We ran DFT-PBE on the (001) surface of Ti2NbN3 in I4/mmm (6.4 Å film) (remark: doubtful: it includes the strain energy of another functional's geometry) and found that its surface energy γ is 1.30 J/m².
We ran DFT-PBEsol on the (111) Mo surface (12.8 Å thin film) (remark: doubtful: it includes the strain energy of another functional's geometry) and found that its surface energy γ is 3.39 J/m². Measurements on Mo (bcc, Im-3m) find a mean surface energy of 2.2 J/m².
When the (010) surface of TiSnO4 in Cmmm (13.3 Å film) is calculated with DFT-PBE (remark: doubtful: it includes the strain energy of another functional's geometry), the surface energy γ is 0.63 J/m².
We ran DFT-PBEsol on the (101) surface of Ta2Co in I4/mcm (3.8 Å film) and found that its surface energy γ is 3.05 J/m².
When the (11-20) surface of CoAuIn4 in R-3m (4.5 Å film) is calculated with DFT-PBE, the surface energy γ is 0.68 J/m².
We ran PET-OMat-S (machine-learned potential) on the (110) CSi2 surface in Imma, #74 (11.3 Å thin film) and found that its surface energy γ is 1.09 J/m².
When the (100) surface of MoPtNi in Imm2 (5.4 Å film) is calculated with DFT-PBEsol, the surface energy γ is 2.66 J/m².
When the (11-20) InAlN2 surface in R-3m, #166 (9.2 Å thin film) is calculated with PET-OMAD-S (machine-learned potential), the surface energy γ is 1.97 J/m².
When the (010) VSn2 surface in Fddd, #70 (9.5 Å thin film) is calculated with PET-OMat-S (machine-learned potential), the surface energy γ is 0.95 J/m².
When the (11-20) Pb2SeTe surface in R-3m, #166 (9.0 Å thin film) is calculated with MACE-MPA-0 (machine-learned potential), the surface energy γ is 0.21 J/m².
When the (001) Ti2C surface in Fd-3m, #227 (6.4 Å thin film) is calculated with MACE-MPA-0 (machine-learned potential), the surface energy γ is 2.15 J/m².
When the (11-20) AlBNP surface in P3m1, #156 (7.9 Å thin film) is calculated with PET-OMat-S (machine-learned potential), the surface energy γ is 1.24 J/m².
We ran MACE-MPA-0 (machine-learned potential) on the (111) surface of fluorite-type PtSn2 in Fm-3m (14.9 Å film) and found that its surface energy γ is 0.52 J/m².
We ran PET-MAD-S 1.6 (machine-learned potential) on the (100) GeSc2Te4 surface in I-4m2, #119 (11.7 Å thin film) and found that its surface energy γ is 0.19 J/m².
When the (100) surface of NiPt in C2/m (8.7 Å film) is calculated with DFT-PBE, the surface energy γ is 1.66 J/m².
We ran DFT-PBE on the (010) W5Mo surface in Cmmm, #65 (4.5 Å thin film) and found that its surface energy γ is 3.04 J/m².
When the (11-20) surface of Al2PAs in R3m (9.9 Å film) is calculated with DFT-r2SCAN (remark: doubtful: it includes the strain energy of another functional's geometry), the surface energy γ is 0.94 J/m².
When the (010) MgSiP2 surface in Pna21, #33 (4.0 Å thin film) is calculated with DFT-PBEsol, the surface energy γ is 0.72 J/m².
When the (110) BaSi2 surface in I41/amd, #141 (5.0 Å thin film) is calculated with DFT-PBE, the surface energy γ is 0.48 J/m².
We ran DFT-PBEsol on the (100) LiSnSb surface in Cmc21, #36 (8.5 Å thin film) and found that its surface energy γ is 0.41 J/m².
When the (100) ZrTa2Ga9 surface in C2/m, #12 (6.9 Å thin film) is calculated with DFT (LDA) (remark: doubtful: it includes the strain energy of another functional's geometry), the surface energy γ is 1.66 J/m².
We ran vdW-DF-cx on the (010) HfTiO4 surface in Pc, #7 (15.0 Å thin film) (remark: doubtful: it includes the strain energy of another functional's geometry) and found that its surface energy γ is 1.74 J/m².
We ran DFT-PBE on the (001) IrCoSi2 surface in P21, #4 (9.2 Å thin film) and found that its surface energy γ is 1.49 J/m².
When the (11-20) surface of CdZnO2 in P3m1 (16.8 Å film) is calculated with DFT-r2SCAN, the surface energy γ is 0.78 J/m².